First-principles data

We ran r2SCAN+rVV10 on a Cl atom (bonded to 2 Zn of the surface) of reacted AlMe2Cl (split into C2H6Al (on F, O and Zn) and Cl (on Zn)) on fluorinated ZnO(10-10) surface of wurtzite, 11.9 F per nm² (coverage 0.75 per nm²) (remark: the surface is metastable, as it has a lower form; other products may be lower) and found that its shortest Cl–Zn_surf bond distance is 2.29 angstrom, its longest Cl–Zn bond length to the surface is 2.30 angstrom and its vertical offset Δz from the highest non-H atom of the pre-adsorption surface is 0.0 angstrom.